r²SCAN+rVV10 with HSE06 band edges run on CuPd(110)/delafossite-type CuAlO2(01−12) interface finished: electron Schottky barrier = 1.87 eV
r²SCAN+rVV10 with HSE06 band edges run on KF(100)/LiRhO2(0001) finished: valence-band offset (KF minus LiRhO2) = -3.95 eV, conduction-band offset (KF minus LiRhO2) = 1.06 eV